formula; system; functional; remark; harmonic wavenumber [cm-1]
Q³ α-cristobalite SiO2(101) surface (4.9 SiOH nm⁻²); "band of the Mo-O stretch of O bonded to Mo and Si (mixed with the Si-O stretch of O bonded to Mo and Si; bend of OH bonded to Si; one mode per cell) at the reacting site after the step O-H* + MoCl5 → O-MoCl4* + HCl, 1.6 nm² cell"; DFT (PBEsol); "such values missed their lab check in r2SCAN+rVV10; the product may have lower forms"; 951